| Crystal | Symmetry | Case | Functional | Remark | Substitution energy E_sub [eV] |
|---|---|---|---|---|---|
| NbTiC₂ | R-3m | nitrogen on the carbon site, 1 out of 14 | DFT-LDA | doubtful: it includes the strain energy of another functional's geometry | -2.10 |